{"formula": "V_O in low-density a-InGaZnO4 (5.24 g/cm³)", "case": "model 6 (168 atoms/cell)", "xc": "DD-PBE0 + transition-state theory with r²SCAN prefactors", "remark": "a learned potential made the glass; not checked against measurements; corrected for the glass's own relaxation", "log10 D (cm²/s) at 100 °C, q = +2": -25.3, "log10 D (cm²/s) at 200 °C, q = +2": -19.8, "log10 D (cm²/s) at 300 °C, q = +2": -16.3, "log10 D (cm²/s) at 400 °C, q = +2": -13.9}
{"formula": "H_i defect in amorphous In-Zn oxide, cation ratio In:Zn = 1:2", "case": "model 6 (156 atoms/cell)", "xc": "DD-PBE0 + transition-state theory with r²SCAN prefactors", "remark": "a learned potential made the glass; the activation energy is too high, to judge by measurements", "log10 D (cm²/s) at 100 °C, q = +1": -17.5, "log10 D (cm²/s) at 200 °C, q = +1": -13.9, "log10 D (cm²/s) at 300 °C, q = +1": -11.6, "log10 D (cm²/s) at 400 °C, q = +1": -9.9}
{"formula": "an O vacancy in amorphous In-Ga oxide (In:Ga = 1:1)", "case": "180-atom sample no. 3", "xc": "HSE06 + transition-state theory with r²SCAN prefactors", "remark": "a learned potential made the glass; not checked against measurements; the highest saddle's energy is only estimated; corrected for the glass's own relaxation", "log10 of the defect diffusion coefficient in cm²/s at 100 °C, with the Fermi level at the CBM and trapping at charge 0": -24.5, "log10 of the defect diffusion coefficient in cm²/s at 200 °C, with the Fermi level at the CBM and trapping at charge 0": -19.7, "log10 of the defect diffusion coefficient in cm²/s at 300 °C, with the Fermi level at the CBM and trapping at charge 0": -16.6}
{"formula": "an O vacancy in amorphous In-Ga-Zn oxide (In:Ga:Zn = 1:1:2)", "case": "162-atom sample no. 2", "xc": "HSE06 (relaxed in HSE06) + transition-state theory with r²SCAN prefactors", "remark": "a learned potential made the glass; not checked against measurements", "log10 D (cm²/s) at 100 °C, q = +2": -19.9, "log10 D (cm²/s) at 200 °C, q = +2": -15.8, "log10 D (cm²/s) at 300 °C, q = +2": -13.3, "log10 D (cm²/s) at 400 °C, q = +2": -11.5}
{"formula": "interstitial H in amorphous In-Zn oxide (In:Zn = 1:1)", "case": "162-atom sample no. 2", "xc": "HSE06 (relaxed in HSE06) + transition-state theory with r²SCAN prefactors", "remark": "a learned potential made the glass; the activation energy is too high, to judge by measurements", "log10 D (cm²/s) at 100 °C, q = +1": -16.9, "log10 D (cm²/s) at 200 °C, q = +1": -13.9, "log10 D (cm²/s) at 300 °C, q = +1": -11.9, "log10 D (cm²/s) at 400 °C, q = +1": -10.5}
{"formula": "V_O defect in amorphous In2O3", "case": "model 7 (180 atoms/cell)", "xc": "HISS + transition-state theory with r²SCAN prefactors", "remark": "a learned potential made the glass; not checked against measurements; the highest saddle's energy is only estimated; corrected for the glass's own relaxation", "log10 D (cm²/s) at 100 °C, q = +2": -22.6, "log10 D (cm²/s) at 200 °C, q = +2": -17.9, "log10 D (cm²/s) at 300 °C, q = +2": -14.9, "log10 D (cm²/s) at 400 °C, q = +2": -12.7}
{"formula": "an O vacancy in amorphous In-Ga-Zn oxide (In:Ga:Zn = 2:1:2)", "case": "161-atom sample no. 4", "xc": "DD-PBE0 + transition-state theory with r²SCAN prefactors", "remark": "a learned potential made the glass; not checked against measurements; corrected for the glass's own relaxation", "log10 of the defect diffusion coefficient in cm²/s at 100 °C, with the Fermi level at the CBM and trapping at charge 0": -23.8, "log10 of the defect diffusion coefficient in cm²/s at 200 °C, with the Fermi level at the CBM and trapping at charge 0": -18.9, "log10 of the defect diffusion coefficient in cm²/s at 300 °C, with the Fermi level at the CBM and trapping at charge 0": -15.7, "log10 of the defect diffusion coefficient in cm²/s at 400 °C, with the Fermi level at the CBM and trapping at charge 0": -13.5}
{"formula": "V_O defect in amorphous In-Ga-Zn oxide, In/Ga/Zn = 3/1/1", "case": "model 4 (168 atoms/cell)", "xc": "HSE06 (relaxed in HSE06) + transition-state theory with r²SCAN prefactors", "remark": "a learned potential made the glass; not checked against measurements", "log10 of the defect diffusion coefficient in cm²/s at 100 °C, with the Fermi level at the CBM and trapping at charge 0": -17.8, "log10 of the defect diffusion coefficient in cm²/s at 200 °C, with the Fermi level at the CBM and trapping at charge 0": -14.3, "log10 of the defect diffusion coefficient in cm²/s at 300 °C, with the Fermi level at the CBM and trapping at charge 0": -12.1, "log10 of the defect diffusion coefficient in cm²/s at 400 °C, with the Fermi level at the CBM and trapping at charge 0": -10.5}
{"formula": "H_i defect in amorphous Ga-Zn oxide, cation ratio Ga:Zn = 1:2", "case": "model 3 (156 atoms/cell)", "xc": "HSE06 + transition-state theory with r²SCAN prefactors", "remark": "a learned potential made the glass; the activation energy is too high, to judge by measurements", "log10 of the defect diffusion coefficient in cm²/s at 100 °C, with the Fermi level at the CBM and trapping at charge -1": -18.9, "log10 of the defect diffusion coefficient in cm²/s at 200 °C, with the Fermi level at the CBM and trapping at charge -1": -15.0, "log10 of the defect diffusion coefficient in cm²/s at 300 °C, with the Fermi level at the CBM and trapping at charge -1": -12.5, "log10 of the defect diffusion coefficient in cm²/s at 400 °C, with the Fermi level at the CBM and trapping at charge -1": -10.8}
{"formula": "interstitial H in amorphous In-Ga-Zn oxide (In:Ga:Zn = 2:1:3)", "case": "162-atom sample no. 6", "xc": "r²SCAN + transition-state theory", "remark": "a learned potential made the glass; the activation energy is too high, to judge by measurements", "log10 D (cm²/s) at 100 °C, q = +1": -19.2, "log10 D (cm²/s) at 200 °C, q = +1": -15.4, "log10 D (cm²/s) at 300 °C, q = +1": -13.0, "log10 D (cm²/s) at 400 °C, q = +1": -11.3}
{"formula": "V_O defect in amorphous In-Ga-Zn oxide, In/Ga/Zn = 3/2/1", "case": "model 5 (174 atoms/cell)", "xc": "HSE06 (relaxed in HSE06) + transition-state theory with r²SCAN prefactors", "remark": "a learned potential made the glass; not checked against measurements", "log10 D (cm²/s) at 100 °C, q = +2": -19.3, "log10 D (cm²/s) at 200 °C, q = +2": -15.5, "log10 D (cm²/s) at 300 °C, q = +2": -13.0, "log10 D (cm²/s) at 400 °C, q = +2": -11.2}
{"formula": "hydrogen interstitial (H_i) in a-In-Ga-Zn-O with In:Ga:Zn = 2:3:1", "case": "model 3 (174 atoms/cell)", "xc": "r²SCAN + transition-state theory", "remark": "a learned potential made the glass; the activation energy is too high, to judge by measurements", "log10 of the defect diffusion coefficient in cm²/s at 100 °C, with the Fermi level at the CBM and trapping at charge -1": -16.2, "log10 of the defect diffusion coefficient in cm²/s at 200 °C, with the Fermi level at the CBM and trapping at charge -1": -13.3, "log10 of the defect diffusion coefficient in cm²/s at 300 °C, with the Fermi level at the CBM and trapping at charge -1": -11.3, "log10 of the defect diffusion coefficient in cm²/s at 400 °C, with the Fermi level at the CBM and trapping at charge -1": -10.0}
{"formula": "O vacancy in amorphous In–Zn–O with a cation ratio In:Zn of 1:3", "case": "model 6 (153 atoms/cell)", "xc": "HSE06 (relaxed in HSE06) + transition-state theory with r²SCAN prefactors", "remark": "a learned potential made the glass; not checked against measurements; corrected for the glass's own relaxation", "log10 D (cm²/s) at 100 °C, q = +2": -19.2, "log10 D (cm²/s) at 200 °C, q = +2": -15.1, "log10 D (cm²/s) at 300 °C, q = +2": -12.5, "log10 D (cm²/s) at 400 °C, q = +2": -10.8}
{"formula": "H_i defect in amorphous Ga-Zn oxide, cation ratio Ga:Zn = 1:5", "case": "model 3 (150 atoms/cell)", "xc": "HISS + transition-state theory with r²SCAN prefactors", "remark": "a learned potential made the glass; the activation energy is too high, to judge by measurements", "log10 of the defect diffusion coefficient in cm²/s at 100 °C, with the Fermi level at the CBM and trapping at charge -1": -17.0, "log10 of the defect diffusion coefficient in cm²/s at 200 °C, with the Fermi level at the CBM and trapping at charge -1": -13.7, "log10 of the defect diffusion coefficient in cm²/s at 300 °C, with the Fermi level at the CBM and trapping at charge -1": -11.5, "log10 of the defect diffusion coefficient in cm²/s at 400 °C, with the Fermi level at the CBM and trapping at charge -1": -10.0}
{"formula": "V_O defect in amorphous In-Ga-Zn oxide, In/Ga/Zn = 1/2/1", "case": "model 6 (171 atoms/cell)", "xc": "HISS + transition-state theory with r²SCAN prefactors", "remark": "a learned potential made the glass; not checked against measurements", "log10 of the defect diffusion coefficient in cm²/s at 100 °C, with the Fermi level at the CBM and trapping at charge 0": -28.7, "log10 of the defect diffusion coefficient in cm²/s at 200 °C, with the Fermi level at the CBM and trapping at charge 0": -22.7, "log10 of the defect diffusion coefficient in cm²/s at 300 °C, with the Fermi level at the CBM and trapping at charge 0": -18.8, "log10 of the defect diffusion coefficient in cm²/s at 400 °C, with the Fermi level at the CBM and trapping at charge 0": -16.0}
{"formula": "interstitial H in amorphous In-Ga-Zn oxide (In:Ga:Zn = 5:1:3)", "case": "168-atom sample no. 1", "xc": "r²SCAN + transition-state theory", "remark": "a learned potential made the glass; the activation energy is too high, to judge by measurements", "log10 D (cm²/s) at 100 °C, q = +1": -16.2, "log10 D (cm²/s) at 200 °C, q = +1": -13.1, "log10 D (cm²/s) at 300 °C, q = +1": -11.0, "log10 D (cm²/s) at 400 °C, q = +1": -9.6}